Calculated properties

## Si2SSe3 [C2], on the lattice of Ge2SSe3
HSE06+D3(BJ) results
computed E_gap: 3.35 eV